Simulation summary

[transition-state theory on r²SCAN+rVV10] bare W(110), reaction [C11H19O2]* + HfCl4 → Cl* + [C11H19O2]HfCl3* at a full inhibitor layer of 2,2,6,6-tetramethyl-3,5-heptanedione (enol) (bound by Hthd → C11H19O2* + ½ H2; 1.3 per nm²), 1.48 nm² cell, gas at 10 Pa (remark: not checked against measurements; from a constrained structure, not a true saddle; the top may be a constrained point on the way into the layer; with estimated vibrations): log10 of the first-order pre-exponential factor for reaction of the adsorbed species in s⁻¹ at 250 °C = 11.6